xenotime yttrium(III) phosphate, temperature: 1300 / self-consistent phonons (a learned potential corrected by r2SCAN, on DFT's structure as the potential relaxed it when warm) / lowest static phonon frequency in the supercell at 1300 K (SCPH, r2SCAN-corrected potential): 57 1/cm / lowest static phonon frequency among unit-cell-doubling modes at 1300 K from SCPH using an r²SCAN-corrected interatomic potential: 68 1/cm / static frequency of the lowest Γ-point optical phonon at 1300 K from SCPH with an r2SCAN-corrected potential: 132 1/cm / anharmonicity measure σ including zero-point motion at 1300 K from SCPH with an r2SCAN-corrected potential: 0.30 / SCPH volume V at T = 1300 K with an interatomic potential corrected to the r2SCAN level: 12.29 Å³/atom / vibrational contribution to the free energy at 1300 K by SCPH with an interatomic potential corrected to the r2SCAN level: -281.4 meV per atom